Within rev-vdW-DF2, the surface step Rh(chd)* + O* → Rh* + cyclo[CH(O)CHCH$_2$CH$_2$CHCH]* on the Rh(100) surface (chd: 1,3-cyclohexadiene) (remark: this method puts whole depositions too far uphill) is found to have a reaction energy for separately adsorbed reactants and products of 0.53 eV.

cation-anion co-doped bulk AlN in the graphite-like hexagonal phase (sheets held planar, Zn replacing 4.17% of cations and O replacing 4.17% of anions) (zero stress, one Al$_{46}$Zn$_2$N$_{46}$O$_2$ special quasirandom structure (SQS)) was studied in r²SCAN+rVV10, where its effective coordination number of aluminum equals 4.7, its average bond length of Al equals 1.942 Å, its effective coordination number of zinc equals 4.8, its average bond length of Zn equals 2.060 Å, its effective coordination number of nitrogen equals 4.7 and its average bond length of N equals 1.945 Å.